Crystal & Symmetry & Case & Method & Remark & Result \\
\hline
BaAuO$_2$ & #194 & substitutional F on the O site, 1 in 16 & PBEsol & - & density of states within about 0.4 eV of the Fermi level 1.016 states/eV per atom \\
TiS (titanium(II) sulfide) & #194 & substitutional Fe on the Ti site, 1 in 18 & r2SCAN+rVV10 & doubtful: the cells may be in different spin or electronic states, so their differences needn't come from the stated change & density of states within about 0.4 eV of the Fermi level 0.567 states/eV per atom; net spin moment of the cell 4.346 μB \\